Within RPBE//rev-vdW-DF2, Rh(cyclo[C(CH₂)CHCHCHCH])(chd)* → Rh(chd)* + cyclo[C(CH₂)CHCHCHCH]* on Rh(100) (chd: 1,3-cyclohexadiene) (remark: this method puts whole depositions too far uphill; an adsorbate's ring lies on the surface, and has nearly left its metal) is found to have a reaction energy (each species adsorbed separately) of -0.26 eV.
the reaction Al(N(CH3)2)2(acac)* → Al(N(CH3)2)(acac)* + N(CH3)2* on Al/Cu-terminated η2-CuAl(001) (axes b < c < a) (acac: acetylacetonate) was studied in optB88-vdW//rev-vdW-DF2 (remark: this method puts whole depositions too far uphill), where its reaction energy (each species adsorbed separately) equals -0.08 eV.
The reaction PH2* + H* → PH* + H2(g) (elimination from an adsorbed fragment; the group's H leaves with the other site's H) at two bonded surface atoms (Ge-PH2 and Ge-H) on otherwise H-covered Si(110) (1.25 nm² cell) was studied in HSE06-D3(BJ)//r2SCAN+rVV10 (remark: not checked against measurements; the path's product lies well above the lowest), where its reaction energy (to the separated products) equals 2.16 eV, its reaction energy (to the adsorbed products, before desorption) equals 2.10 eV and its desorption energy of the gaseous product equals 0.06 eV.
Within HSE06-D3(BJ)//r2SCAN+rVV10, the etch step F2(g) → 2 F (each on 1 Ge) (F2 breaking its F-F bond) on bare Ge(111), with adatoms and rest atoms (2×2) (1.66 nm² cell) (remark: not checked against measurements) is found to have a reaction energy (from the separated reactants to the product) of -7.14 eV.
the surface reaction CH₃N(CH₂)CH₃* → CH₃N(CH)CH₃* + H* over θ-CuAl₂(101) (Al/Cu termination) was studied in rev-vdW-DF2 (remark: not checked against measurements), where its reaction energy (each species adsorbed separately) equals 0.51 eV.
Within r2SCAN+rVV10, the etch step F(g) → F (on the site's own Sn), with the surface's Si-Si parted, and Si-F formed, and Sn-F parted (the first reaction of F• near the Sn-Si back bond of (*Si)SnF3; once the site has reacted with 2 F2; Sn in place of the reacting Si atom) on Si(100)-(2×1), with one F on each dimer atom (1.18 nm² cell) (remark: not checked against measurements) is found to have a reaction energy (from the separated reactants to the product) of -3.70 eV.
The etch step *Al + *OH + HI(g) → *Al-I + H2O(g) (HI turning OH into H2O) on a-Al₂O₃ surface, OH coverage 7.2 nm⁻² (1.11 nm² cell) was studied in rev-vdW-DF2//r2SCAN+rVV10 (remark: not checked against measurements; one patch of a glass that a learned potential made; other bonds change too; the surface is metastable, as it has a lower form), where its reaction energy (from the separated reactants to the separated products) equals 0.01 eV and its reaction energy (from the separated reactants to the adsorbed products, before desorption) equals -0.55 eV.
the reaction MoCp2* → Mo(cyclo[CCHCHCHCH])(Cp)* + H* on Si-terminated hexagonal MoSi2(10-11) was studied in RPBE//rev-vdW-DF2 (remark: this method puts whole depositions too far uphill; the surface itself rearranges), where its reaction energy (each species adsorbed separately) equals -0.61 eV.
AlH(CH₃)₂Cl(a) → AlH(CH₃)Cl(a) + CH₃(a), RuAl(110), Al/Ru termination was studied in r2SCAN+rVV10//rev-vdW-DF2 (remark: this method puts whole depositions too far uphill; the slab's lower magnetic state isn't used), where its reaction energy (each species adsorbed separately) equals -0.78 eV.
the reaction Ni(CH3N(CH2)CH2CH2N(CH3)CH3)Cl2* → NiCl2* + CH3N(CH2)CH2CH2N(CH3)CH3* on Al/Ni-terminated NiAl(110) was studied in r2SCAN+rVV10//rev-vdW-DF2 (remark: this method puts whole depositions too far uphill), where its reaction energy (each species adsorbed separately) equals 0.10 eV.
Within RPBE//rev-vdW-DF2, the step HCl* → Cl* + H* on the Si-terminated PtSi(011) surface, axes b < a < c, with a Pt precoverage of 7.6 nm⁻² (1.58 nm² cell) (remark: not checked against measurements; an adsorbed state may be short-lived; the surface itself rearranges; the layer rearranges into a lower form than its reference; the layer has a lower arrangement that the search missed) is found to have a reaction energy (each species adsorbed separately) of -1.61 eV.
Within rev-vdW-DF2 on r2SCAN+rVV10 geometries, the reaction Ca-O + HF → Ca-F + H-O of one molecule with one Ca-O bond in CaMgSi₂O₆ glass (at one 2.36 Å bond picked as typical, with the attacked Ca bonded to 6 O, and the leaving O to 1 Si, 1 Mg and 1 Ca at angles of 104° and 129° to the bond) (remark: the same calculation in r2SCAN+rVV10 missed its lab check on reaction energies; a learned potential made the glass; other bonds change too; the search is unsure in glasses with a metal; the attacked bond doesn't fully break) is found to have a reaction energy (from the free gas and the empty glass, negative if favourable) of -0.07 eV.